First-principles data

| Crystal | Symmetry | Method | Result |
|---|---|---|---|
| Zr₂CO | #166 | DFT-PBEsol | (ρλ)_avg over directions 11.32 10⁻¹⁶ Ω m²; product of resistivity and electron mean free path in the ab plane 9.016 10⁻¹⁶ Ω m²; ρ × λ parallel to the c axis 23.14 10⁻¹⁶ Ω m²; ν (Hill average) 0.263; polycrystalline longitudinal sound velocity 7.307 km/s; polycrystalline shear wave velocity 4.142 km/s |
| W₂RuIr | #139 | DFT-PBEsol | (ρλ)_avg over directions 5.798 10⁻¹⁶ Ω m²; product of resistivity and electron mean free path in the ab plane 5.034 10⁻¹⁶ Ω m²; ρ × λ parallel to the c axis 8.324 10⁻¹⁶ Ω m²; ν (Hill average) 0.289; polycrystalline longitudinal sound velocity 5.534 km/s; polycrystalline shear wave velocity 3.015 km/s |
| MoAgNi₂ | #119 | DFT-PBEsol | (ρλ)_avg over directions 12.04 10⁻¹⁶ Ω m²; product of resistivity and electron mean free path in the ab plane 9.358 10⁻¹⁶ Ω m²; ρ × λ parallel to the c axis 28.14 10⁻¹⁶ Ω m²; ν (Hill average) 0.369 |
| TaNbWCu | #99 | DFT-PBEsol | (ρλ)_avg over directions 8.316 10⁻¹⁶ Ω m²; product of resistivity and electron mean free path in the ab plane 8.784 10⁻¹⁶ Ω m²; ρ × λ parallel to the c axis 7.515 10⁻¹⁶ Ω m²; ν (Hill average) 0.353; polycrystalline longitudinal sound velocity 4.737 km/s; polycrystalline shear wave velocity 2.256 km/s |